| Crystal | Space group | System | Theory | Remark | Result |
|---|---|---|---|---|---|
| amorphous In-Ga-Zn oxide (In:Ga:Zn = 2:1:1) | - | O atom (bonded to 2 In and 1 Zn at 1.83 to 2.17 Å), defect-free, quenched sample 1 | r2SCAN | such values missed their lab check; a learned potential made the glass | ¹⁷O quadrupole coupling C_Q (eQV_zz/h) 4.76 MHz; EFG tensor asymmetry 0.24 |
| monoclinic hafnium oxide | - | Ti_Hf center, neutral, 1e20 defects/cm³ | HSE06 (partly with r2SCAN force constants) + T-matrix and Boltzmann transport | the same calculation in r2SCAN missed its lab check; the host's anharmonic force constants fit less well than usual | ⟨τph-def⁻¹⟩ at 1.5 THz (IFC perturbation only) 1.3 ns⁻¹; ⟨τph-def⁻¹⟩ at 2 THz (IFC perturbation only) 8.7 ns⁻¹; ⟨τph-def⁻¹⟩ at 3 THz (IFC perturbation only) 46 ns⁻¹; ⟨τph-def⁻¹⟩ at 4 THz (IFC perturbation only) 34 ns⁻¹; ⟨τph-def⁻¹⟩ at 6 THz (IFC perturbation only) 36 ns⁻¹; ⟨τph-def⁻¹⟩ at 8 THz (IFC perturbation only) 53 ns⁻¹ |
| Cu adatom on the Al-terminated (11-1) surface of C2/m CuAl | - | top atoms shifted to the lowest form found in the cut's own cell, cell with β = 125° | r2SCAN + transition-state theory with r2SCAN vibrations | this method missed its lab check on pure metals' adatoms; another, rearranged cut of this plane is lower; this form of the face wouldn't be stable in equilibrium | decimal logarithm of the defect diffusivity in cm²/s for surface migration across [1-10] at 300 °C -11.4; lg(δD) for surface mass transport, δD in cm³/s, T = 100 °C, across [1-10], stoichiometric crystal -30.1; lg(δD) for surface mass transport, δD in cm³/s, T = 300 °C, across [1-10], stoichiometric crystal -23.0; lg(δD) for surface mass transport, δD in cm³/s, T = 400 °C, across [1-10], stoichiometric crystal -21.1 |
| gas-phase reaction BCl(NH2)2 → BCl(NH2) + NH2 | - | - | a collision-limit estimate on r2SCAN-D4//PBE0-D3(BJ) | not checked against measurements | log10 of the upper-bound first-order rate constant (s⁻¹) in the high-pressure limit at 200 °C -37.0; log10 of the upper-bound first-order rate constant (s⁻¹) in the high-pressure limit at 300 °C -27.3; log10 of the upper-bound first-order rate constant (s⁻¹) in the high-pressure limit at 400 °C -20.5 |
| gaseous triisopropoxooxovanadium (VO(OiPr)3) | - | O atom (bonded to V), isolated molecule | r2SCAN+rVV10 | - | interatomic distance between bonded O and V atoms 1.59 Å |
| polar orthorhombic (Pca21) HfO2 with Al on 6.25% of the cation sites and compensating vacancies on 1.56% of the O sites | - | (001) film at -2% biaxial strain, one quasi-random Hf30Al2O63 cell, lowest unconstrained path found for polarization reversal in 32 formula units | HSE06 on r2SCAN+rVV10 geometries | - | theoretical VBM–CBM gap (at the transition state) 5.5 eV |
| quartz (silica) | P3221, trigonal | Ge_Si-N_O associate, charge 0, C1 symmetry | r2SCAN | - | bond length r(N–Si) in the defect centre 1.718 Å; net spin magnetic moment 1 Bohr magnetons |
| Si dangling bond (backed by one Ge, one O and one Si) with added O near the interface of HfO2/SiO2 on Si0.75Ge0.25(001) strained to Si | - | 0.6 Å into the Si0.75Ge0.25 from interface 1, the upper (001) face of Si0.75Ge0.25 against SiO2 | HISS | one site in one model; the site was built around H, so may be tight; a lower structure may be missing; not checked against measurements | binding energy of O relative to a free O atom (positive if bound), charge state 0 before and after binding 5.12 eV |